DFT results

At the LDA level, a (100) film of MnCr5 (about 13 Å thick ({100} on the underlying cubic axes), with Mo for the outermost Cr) shows a calculated VBM–CBM gap of 0.00 eV.
At the PBEsol level, a (100)-oriented surface of AlCu2TeSe2 (space group Cmc21) (11.8 Å film) shows a calculated VBM–CBM gap of 0.00 eV.